DFT results

Task: estimate the r²SCAN + SOC result for Rh3InNa4O8 in R-3m, No. 166.
Answer: valence-band spin splitting 0.00 meV, VB spin-splitting coefficient α 0.00 eV Å, conduction-band spin splitting 0.00 meV and conduction band spin splitting parameter αc 0.00 eV Å

Q: What does DFT-r2SCAN give for GaAgNb4C2 in P-6m2, No. 187?
A: The elastic constant C11 is 309 GPa, the elastic constant C12 is 115 GPa, the elastic constant C13 is 121 GPa, the elastic constant C33 is 262 GPa and the elastic constant C44 is 64.6 GPa.

Q: What does r²SCAN+U give for Np3FeK2O12 in P-1, No. 2?
A: The volume is 17.6 Å³ per atom.

Task: estimate the r²SCAN+rVV10 result for NpCl6 in R-3, No. 148.
Answer: E_f -1.64 eV atom⁻¹